## amorphous InGaZnO4 of low density (5.53 g/cm³), Ga atom (bonded to 4 O at 1.83 to 1.85 Å), defect-free, quenched sample 3
HSE06 on r2SCAN geometries results
remark: such values missed their lab check; a learned potential made the glass
C_Q (e²qQ/h) of ⁷¹Ga: -7.6 MHz